DFT results

harmonic transition-state theory on RPBE//rev-vdW-DF2 run on Ru(PF3)5* → Ru(PF3)4* + PF3* on NH-precovered Ru(0001) (5.7 NH/nm²), supercell area of 1.59 nm² (remark: only an estimate, as no saddle converged; may be too fast, as any rise to the separated fragments isn't counted; the reactant is unbound in this method, so this means little) finished: log10(k1/s⁻¹), forward step, T = 200 °C = -0.2, log10(k1/s⁻¹), forward step, T = 300 °C = 2.3, log10(k1/s⁻¹), forward step, T = 400 °C = 4.0
harmonic transition-state theory on r²SCAN+rVV10//rev-vdW-DF2 run on Al–CH3 bond cleavage in Al(Me-amd)(CH3)* to give Al(Me-amd)* and CH3* on the Al/Ru-terminated (110) surface of RuAl, Me-amd: N,N'-dimethylacetamidinate (remark: the same calculation in rev-vdW-DF2 missed its lab check on barriers; the slab's lower magnetic state isn't used) finished: log10(k1/s⁻¹), forward step, T = 200 °C = 12.0, log10(k1/s⁻¹), forward step, T = 300 °C = 12.2, log10(k1/s⁻¹), forward step, T = 400 °C = 12.3, lg(k_rev/s⁻¹) at 300 °C, site-normalised, unit coverages = 11.0
harmonic transition-state theory on optB88-vdW//rev-vdW-DF2 run on dissociation of adsorbed CH3CH2I into adsorbed CH2CH2I and H on CH2CHCH2-precovered Rh(111) (3.0 CH2CHCH2 per nm²), supercell area of 1.01 nm² (remark: the same calculation in rev-vdW-DF2 missed its lab check on clean surfaces' barriers) finished: log10(k1/s⁻¹), forward step, T = 200 °C = 0.7, log10(k1/s⁻¹), forward step, T = 300 °C = 2.6, log10(k1/s⁻¹), forward step, T = 400 °C = 4.0
harmonic transition-state theory on r²SCAN+rVV10//rev-vdW-DF2 run on SiH4* → SiH3* + H* step on Si-terminated NbSi2(10-12) at a CH3 precoverage of 7.8 nm⁻², supercell area of 1.53 nm² (remark: the same calculation in rev-vdW-DF2 missed its lab check on clean surfaces' barriers; the surface itself rearranges; the layer rearranges into a higher form than its reference, and a lower one may exist; may include a further rebuilding of the surface) finished: log10(k1/s⁻¹), forward step, T = 200 °C = 12.9, log10(k1/s⁻¹), forward step, T = 300 °C = 13.0, log10(k1/s⁻¹), forward step, T = 400 °C = 13.0, lg(k_rev/s⁻¹) at 300 °C, site-normalised, unit coverages = 7.4